{"compound": "Mo3Te2Se4", "space_group": "Cm", "method": "optB88-vdW", "remark": "doubtful: it includes the strain energy of another functional's geometry", "formation energy from the elements [eV atom⁻¹]": -0.5}
{"compound": "Ni2V2O7 (nickel pyrovanadate)", "space_group": "C2/c", "method": "AM05", "remark": "not the ground state; doubtful: it includes the strain energy of another functional's geometry", "formation energy from the elements [eV atom⁻¹]": -1.8}
{"compound": "KPO2F2", "space_group": "Pnma", "method": "r²SCAN", "formation energy from the elements [eV atom⁻¹]": -2.7}
{"compound": "In2ZnNiRh4", "space_group": "P4/mmm", "method": "r²SCAN", "formation energy from the elements [eV atom⁻¹]": -0.3}
{"compound": "CdAg4Ge2S7", "space_group": "Cc", "method": "AM05", "remark": "doubtful: it includes the strain energy of another functional's geometry", "formation energy from the elements [eV atom⁻¹]": -0.2}
{"compound": "Ir5Ta4", "space_group": "I4/mmm", "method": "GGA-PBEsol", "formation energy from the elements [eV atom⁻¹]": -0.6}
{"compound": "PbSnBeSe3", "space_group": "P21/m", "method": "PET-OMat-S (machine-learned potential)", "formation energy from the elements [eV atom⁻¹]": -0.5}
{"compound": "In2S2Se", "space_group": "R-3m", "method": "rVV10", "formation energy from the elements [eV atom⁻¹]": -0.6}
{"compound": "Pt4Ru5", "space_group": "I4/mmm", "method": "optB88-vdW", "remark": "doubtful: it includes the strain energy of another functional's geometry", "formation energy from the elements [eV atom⁻¹]": 0.0}
{"compound": "Co3Pt4Cu", "space_group": "P4/mmm", "method": "MACE-MPA-0 (machine-learned potential)", "formation energy from the elements [eV atom⁻¹]": -0.1}
{"compound": "BaRbBr3", "space_group": "Pmmn", "method": "PBEsol+D3(BJ)", "formation energy from the elements [eV atom⁻¹]": -2.5}
{"compound": "PtIrEu", "space_group": "Imma", "method": "MACE-MPA-0 (machine-learned potential)", "formation energy from the elements [eV atom⁻¹]": -0.7}
{"compound": "La2Ni4Sb2CN", "space_group": "C2/m", "method": "r²SCAN+rVV10", "formation energy from the elements [eV atom⁻¹]": -0.6}
{"compound": "PbAgPr", "space_group": "P63mc", "method": "GGA-PBEsol", "remark": "not the ground state", "formation energy from the elements [eV atom⁻¹]": -0.4}
{"compound": "RhNb", "space_group": "P21/m", "method": "HSE", "remark": "doubtful: it includes the strain energy of another functional's geometry", "formation energy from the elements [eV atom⁻¹]": -0.6}
{"compound": "SnZn2GeAs4", "space_group": "I-4", "method": "r²SCAN+D3(BJ)", "formation energy from the elements [eV atom⁻¹]": -0.2}